First-principles data

Formula	System	Method	Remark	Result
beta-Ga2O3 (010) (clean surface)	surface O atom (bonded to 2 Ga, and to Si of the adsorbate; 0.1 Å above the adsorbate-free surface's top heavy atom) beside reacted trisilylamine (split into H8NSi3 (on Ga and O) and H (on Ga)), surface coverage 0.73 nm⁻²	r2SCAN ΔSCF on r2SCAN+rVV10 geometries	its lab check passed, but had no case like this; the surface is metastable, as it has a lower form; other products may be lower	BE(O 1s) relative to E_vac of the surface prior to adsorption (single-line experimental calibration) 537.63 eV; O 1s CLS relative to the substrate component 1.29 eV; initial-state contribution to the substrate-referenced oxygen 1s binding-energy shift 1.01 eV; O 1s XPS shift due to final-state effects, measured from the substrate's own peak 0.28 eV
monoclinic HfO2(001) between Ti3AlC(001) electrodes	O atom (bonded to 1 Ti at 1.99 Å and 2 Hf at 2.00 to 2.21 Å; 3.2 Å from the defect's centre; 1.9 Å into the monoclinic HfO2(001) from the electrode's outer plane) at C on O's site (1.5 Å outside the electrode's outer plane) in a stack	r2SCAN ΔSCF	atoms' shifts narrowly missed their lab check; one small model of the interface; atoms move off their sites; the stack's own moments are left out; the oxide's binding energies are probably too high	O 1s core-electron binding energy (CEBE) from the Fermi level, with one-line calibration to experiment 530.63 eV
amorphous Al2O3 with 7.2 OH per nm²	surface O atom (bonded to 2 Al; 4.9 Å below the adsorbate-free surface's top heavy atom) beside reacted Zr(NEtMe)4 (turned into C12H33N4Zr (with H from the slab, on O)), coverage 0.45 per nm²	r2SCAN ΔSCF on r2SCAN+rVV10 geometries	its lab check passed, but had no case like this; one small patch, and a learned potential made the glass; the surface is metastable, as it has a lower form; other products may be lower	BE(O 1s) relative to E_vac of the surface prior to adsorption (single-line experimental calibration) 534.58 eV; O 1s CLS relative to the substrate component -1.45 eV; initial-state contribution to the substrate-referenced oxygen 1s binding-energy shift -1.33 eV; O 1s XPS shift due to final-state effects, measured from the substrate's own peak -0.12 eV
hydroxyl-covered hexagonal La2O3(0001) bearing 10.0 OH groups per square nanometer	O atom (bonded to C, and to La of the surface; accepting an H bond from O) of intact adsorbed HCOOH, surface coverage 0.83 nm⁻²	HSE06 ΔSCF on r2SCAN+rVV10 geometries	its lab check passed, but had no case like this; one of several forms of this termination; the surface is metastable, as it has a lower form; at best metastable, as a reacted form is lower; a bond of the surface opens; a little less sure, as it converged slowly	BE(O 1s) relative to E_vac of the surface prior to adsorption (single-line experimental calibration) 534.38 eV
hydroxylated wz-ZnO(0001) (5.6 μ-OH nm⁻²)	surface O atom (bonded to H and Zn, and to Si of the adsorbate; donating an H bond to O; 0.6 Å above the adsorbate-free surface's top heavy atom) beside intact adsorbed SiHCl3, surface coverage 0.92 nm⁻²	r2SCAN ΔSCF on r2SCAN+rVV10 geometries	its lab check passed, but had no case like this; the slab has an unscreened polarization field; the slab's own field lowers the top's lines by roughly 0.2 eV against the substrate's; at best metastable, as a reacted form is lower; a bond of the surface opens	BE(O 1s) relative to E_vac of the surface prior to adsorption (single-line experimental calibration) 535.17 eV; O 1s CLS relative to the substrate component 1.89 eV; initial-state contribution to the substrate-referenced oxygen 1s binding-energy shift 0.71 eV
clean monoclinic HfO2(-111) slab	surface O atom (bonded to 2 Hf, and to Si of the adsorbate; 0.1 Å above the adsorbate-free surface's top heavy atom) beside intact adsorbed Si2Cl6, surface coverage 0.76 nm⁻²	PBEsol ΔSCF on r2SCAN+rVV10 geometries	its lab check passed, but had no case like this; at best metastable, as a reacted form is lower	BE(O 1s) relative to E_vac of the surface prior to adsorption (single-line experimental calibration) 536.33 eV; O 1s CLS relative to the substrate component 0.68 eV
bare GaN(10-10)	O atom (bonded to O, and to N of the surface) of intact adsorbed O2, coverage 1.01 per nm²	r2SCAN ΔSCF on r2SCAN+rVV10 geometries	its lab check passed, but had no case like this; less sure, as electrons probably drifted into a level that the hole pulls down	BE(O 1s) relative to E_vac of the surface prior to adsorption (single-line experimental calibration) 537.97 eV
α-cristobalite SiO2(101) with a surface OCH3 density of 4.9 nm⁻²	surface O atom (bonded to Si, and to In of the adsorbate; 1.2 Å below the adsorbate-free surface's top heavy atom) beside reacted InMe3 (split into C2H6In (on O) and C2H6 (with CH3 from the slab, with no bond to the surface)), surface coverage 0.61 nm⁻²	PBEsol ΔSCF on r2SCAN+rVV10 geometries	its lab check passed, but had no case like this; other products may be lower	BE(O 1s) relative to E_vac of the surface prior to adsorption (single-line experimental calibration) 535.10 eV; O 1s CLS relative to the substrate component -1.76 eV
uncovered (110) face of molybdenum	O atom (in C14H20HfO; bonded to C and Hf) of reacted Hf(MeCp)2Me(OMe) (rearranged), surface coverage 0.65 nm⁻²	RPBE ΔSCF on r2SCAN+rVV10 geometries	its lab check passed, but had no case like this; other products may be lower	EB(O 1s) (EF = 0, calibrated to one experimental line) 531.29 eV
AlN(0001), with NH2 on three in four of the top Al atoms and NH3 on the rest	O atom (in CO2; bonded to C; accepting an H bond from N) of reacted CO2 (turned into CH2NO2 (with NH2 from the slab, on Al)), coverage 1.00 per nm²	r2SCAN ΔSCF on r2SCAN+rVV10 geometries	its lab check passed, but had no case like this; the slab has an unscreened polarization field; the slab's own field lowers the top's lines by roughly 0.55 eV against the substrate's; other products may be lower	BE(O 1s) relative to E_vac of the surface prior to adsorption (single-line experimental calibration) 535.45 eV
Ru(0001)-(2×2) with 0.25 ML of O in hcp sites	O atom (bonded to C and Si, and to Ru of the surface; one of 2 alike) of intact adsorbed Si(nPr)(OMe)3, surface coverage 0.57 nm⁻²	r2SCAN ΔSCF on r2SCAN+rVV10 geometries	its lab check passed, but had no case like this	EB(O 1s) (EF = 0, calibrated to one experimental line) 532.55 eV
hydroxylated m-ZrO2(-111) slab with 4.5 bridge-bonded OH per nm² of surface	surface O atom (bonded to 3 Zr, and to Si of the adsorbate; 1.1 Å below the adsorbate-free surface's top heavy atom) beside intact adsorbed SiH4, surface coverage 0.75 nm⁻²	PBEsol ΔSCF on r2SCAN+rVV10 geometries	its lab check passed, but had no case like this; a bond of the surface opens	BE(O 1s) relative to E_vac of the surface prior to adsorption (single-line experimental calibration) 535.11 eV; O 1s CLS relative to the substrate component 0.28 eV